Crystal  Symmetry  Case  Method  Remark  Result
cubic GaAu2Mn(110)  Fm-3m  6.7 Å thick  r²SCAN  -  DOS near EF (about ±0.2 eV) 0.385 states/eV per atom; spin polarization near the Fermi level -1.69 %; largest single-site spin moment (m_max) 4.457 μB
tetragonal CoFe8  I4/mmm  neutral vacancy on the iron sublattice (VFe) (next to 8 Fe), Fe-rich limit, 27-atom supercell  GAM  doubtful: it includes the strain energy of another functional's geometry  formation energy E_f 2.62 eV
monoclinic ordered Mg0.5Cd0.5I2  P2/m  free-standing 2D crystal, 2-layer  DFT-LDA  -  EA 4.13 eV
Cd2Zn3S5  C2  (100) surface, 4.4 Å film  HSE  -  calculated Eg 2.51 eV